Calculated properties

Mn6N (C2/m); r2SCAN; incompressibility 86 GPa
TbKRb2F6 (P21/c); r2SCAN; electron density-of-states effective mass 0.54 m_0; effective DOS Nc (T = 300 K) 9.9e+18 per cm³; energy separation to the next conduction band 1.72 eV; effective mass of holes 48 m_0; hole density-of-states effective mass 33 m_0; 300 K effective density of valence-band states NV 4.8e+21 per cm³
FeFr3Cl5 (I4/mcm); r2SCAN+U+rVV10; nearest-neighbour bond length d(Fe–Cl) 2.31 angstrom; nearest-neighbour bond length d(Fr–Cl) 3.46 angstrom
TaTi2C2 (C2/c); r2SCAN; shear modulus of elasticity 136 GPa; elastic modulus (E) 333 GPa; Poisson's ratio σ 0.22; mass density 8.02 g/cm3; bulk modulus (K) 200 GPa; universal anisotropy 0.42
TiHf4Sc3N8 (R-3m); r2SCAN; λ at the reflectance dip 460 nm; minimum reflectance of the dip 6 %
Na2YNpSe4 (P2/m); r2SCAN+rVV10 shifted to the HSE06 gap; index of refraction at 589 nm almost perpendicular to the ab-plane 2.37; RI at 589 nm (along b) 2.58; n (λ = 589 nm, E at 3° to a) 2.90
MgNi2Ga (Fm-3m); r2SCAN (remark: metallic, and in good metals electrons carry most of the heat); Pugh's ratio B/G 3.02; compressional wave velocity 5.33 km/s; transverse acoustic velocity 2.56 km/s; mean acoustic wave velocity 2.87 km/s; Debye temperature 369 K; minimum lattice thermal conductivity 1.1 W/(m·K)
In7Pt4Ba3 (C2/m); r2SCAN; formation enthalpy -0.71 eV/atom
Fe14Sr14O39 (P1); r2SCAN+U; hull distance 18 meV atom⁻¹; mass density 5.35 g/cm3
CuAu6In (Amm2); r2SCAN; average QTAIM charge of Cu 0.36 e; average QTAIM charge of Au -0.21 e; average QTAIM charge of In 0.90 e
PuMnBe2H8 (P-31m); r2SCAN; nearest-neighbour bond length d(Mn–H) 1.61 angstrom; nearest-neighbour bond length d(Be–H) 1.70 angstrom; nearest-neighbour bond length d(Pu–H) 2.33 angstrom
PtRh5Y6 (Cmmm); r2SCAN; spectral reflectance R(λ) at 450 nm 32 %; spectral reflectance R(λ) at 550 nm 45 %; spectral reflectance R(λ) at 633 nm 57 %; spectral reflectance R(λ) at 650 nm 60 %